First-principles data

r²SCAN+rVV10 predicts that BaPbF4 (P4/mmm) has an enthalpy of formation of -3.40 eV atom⁻¹.

r²SCAN gives MgHN (Ama2) an enthalpy of formation of -0.76 eV atom⁻¹.

GGA-PBEsol predicts that Hf3TiO8 (C2/m) has an enthalpy of formation of -3.39 eV atom⁻¹.

MACE-MPA-0 (machine-learned potential) predicts that NbCu2Al (P4mm) has an enthalpy of formation of -0.17 eV atom⁻¹.

PET-OMAD-S (machine-learned potential) predicts that ZrAuGa (P-6m2) has an enthalpy of formation of -0.67 eV atom⁻¹.

PET-OMat-S (machine-learned potential) predicts that NaCN (Cc) has an enthalpy of formation of -0.27 eV atom⁻¹. In the lab, NaCN (Fm-3m) shows a formation enthalpy of -87.5 kJ/mol (298 K).

SevenNet-l3i5 (machine-learned potential) gives YTa2Si2C (P4/mmm) an enthalpy of formation of -0.58 eV atom⁻¹.

HSE06 predicts that Sc2Ni2Si (Immm) has an enthalpy of formation of -0.75 eV atom⁻¹.